Simulation summary

We ran DFT (r2SCAN) on the (010) facet of orthorhombic Ir5Pd2P3 (Cmcm, No. 63) and found that its workfunction is 4.80 eV. We ran r2SCAN+rVV10 on Hg3B4O8 (P-1) and found that its formation energy per atom is -1.83 eV per atom.